Mg₂ScTi₃S₈ (space group R3̄m), substitutional Se impurity at the S site (next to 1 Mg and 3 Ti), 1-in-16 replacement by DFT (r2SCAN) -> ΔE_sub 0.47 eV
BaSi₆ (space group Cmcm), substitutional In impurity at the Si site (site 2 of 3), 1-in-36 replacement by DFT (PBEsol) -> average DOS within approximately ±0.4 eV of the Fermi level 0.309 states/eV per atom
LuAu₃ (space group Pmmn) by WC -> average DOS within approximately ±0.2 eV of the Fermi level 0.334 states/eV per atom
ordered Hf₀.₄Zr₀.₆N (space group I4/mmm), (110) face, 9.1 Å thin film by hybrid DFT (HSE06) (remark: doubtful) -> workfunction 1.83 eV
MgYAu₄Zn₂ (space group R3̄m) by DFT (r2SCAN) -> mean atomic volume 18.3 Å3/atom
KAuBr3, (100) film, about 11 Å thick (on the ordered crystal's own axes) by MS0 -> EA 4.79 eV
Pd₄Ag₅ (space group I4/mmm), (001) face, 6.0 Å thin film by hybrid DFT (HSE06) (remark: doubtful: it includes the strain energy of another functional's geometry) -> E_surf 1.15 J/m2
BaMgPt₂Al (space group I4̄m2), (100) face, 6.4 Å thin film by DFT (PBEsol) -> average DOS within approximately ±0.2 eV of the Fermi level 0.458 states/eV per atom
SrRuSb2 (space group P4/nmm), (100) surface, 6.5 Å film by r²SCAN+D3(BJ)-ATM -> E_surf 1.13 J/m2
Cr₂PtRh₅ (space group Fmm2), near pair by DFT (PBEsol) -> average DOS within approximately ±0.4 eV of the Fermi level 0.970 states/eV per atom, spin polarisation of the electronic states near the Fermi level 38.37 %, net spin magnetic moment per cell 5.757 μ_B, max. atomic spin moment m_s 1.907 μ_B, binding energy E_b of the defect pair (negative for attraction) 0.028 eV
ScZrRuCo (space group P4mm), (110) surface, 9.0 Å film by hybrid DFT (HSE06) -> computed VBM–CBM gap 0.00 eV
RbMnO2 (space group P-1), neutral O vacancy (site 6 of 6), 24-atom cell by DFT (r2SCAN) (remark: not the ground state; doubtful: a missing or small moment may come from starting with too little spin, or none) -> net spin magnetic moment per cell 24 μ_B, max. atomic spin moment m_s 3.551 μ_B